crystal; space group; case; functional; remark; result
V2AlC; P63/mmc; neutral Al vacancy; RPBE on r2SCAN geometries; not checked against measurements; formation energy (against bulk Al) 2.66 eV
adsorbed Al(C2H5) on Al/Ir-terminated IrAl(110); -; -; RPBE//rev-vdW-DF2; the same calculation in rev-vdW-DF2 missed its lab check; formation energy (against Al(s), CH4(g) and H2(g)) -0.06 eV
Ti(CH3)2* on Si-terminated TiSi2(021) (C49 phase, cell with a < c < b); -; -; r2SCAN+rVV10//rev-vdW-DF2; "the same calculation in rev-vdW-DF2 missed its lab check; a bond is so stretched that an adsorbate may be little more than its pieces"; formation energy (against Ti(s), CH4(g) and H2(g)) -0.18 eV
CH3C(CH3)CH3 adsorbed on the N-terminated (10-11) surface of ε-TaN; -; -; RPBE//rev-vdW-DF2; the same calculation in rev-vdW-DF2 missed its lab check; formation energy (against CH4(g) and H2(g)) 3.20 eV
HCO adsorbed on Ni-terminated δ-Ni2Si(100) (axes b < a < c); -; -; optB88-vdW//rev-vdW-DF2; the same calculation in rev-vdW-DF2 missed its lab check; formation energy (against CH4(g), H2O(g) and H2(g)) 1.38 eV
F_O in a-InGaZnO4 (cooling rate 270 K/ps); -; O site, original bond lengths 1.82 Å (Ga), 2.14 Å (In), 2.32 Å (In), Fermi energy at the CBM, relative to ½F2 and ½O2; r2SCAN; "a learned potential made the glass; not checked against measurements; one site in one model"; formation energy (charge +1) -1.19 eV
Rh(111) with adsorbed CH3CH(CH)OH; -; -; rev-vdW-DF2; "this method missed its lab check; some starts fell apart, so it may be short-lived"; formation energy (against CH4(g), H2O(g) and H2(g)) 2.14 eV
further O atom added to Ir(211) with an existing O coverage of 3.7 atoms nm⁻²; -; cell cross-section 1.09 nm^2; optB88-vdW//rev-vdW-DF2; the same calculation in rev-vdW-DF2 missed its lab check on clean surfaces; "formation energy (against H2O(g) and H2(g)) 0.79 eV; change in adsorption energy from the clean surface (positive if weaker) 1.05 eV"